Simulation summary

ZrAg3 (Pm-3m), on the lattice of VAg3
functional: r2SCAN+rVV10
N(E) within ~0.2 eV of EF: 1.286 states/eV per atom
average Fermi velocity: 2.769 10⁵ m/s

Co₂Nb₃TaSi₄ (Cm)
functional: DFT-r2SCAN
N(E) within ~0.2 eV of EF: 0.588 states/eV per atom